- 4H-SiC, Al-vacancy pair (Al_Si–V_C), 4H polytype, charge -2, spin 1/2, on the hexagonal site of Si and the quasi-cubic site of C, about Cs symmetry, nucleus: C with 3 Si at 1.84 to 1.86 Å and 1 Al at 2.05 Å, 3.57 Å from the atom with the most spin, mean of 2 alike: HSE06 hybrid DFT isotropic ¹³C hyperfine coupling a 12.0 MHz, axial ¹³C hyperfine coupling b (A∥ = a + 2b) 1.86 MHz, net spin on the atom (in its Voronoi cell) 0.018 electrons, net s spin on the atom (in its PAW sphere) 0.002 electrons, net p spin on the atom (in its PAW sphere) 0.009 electrons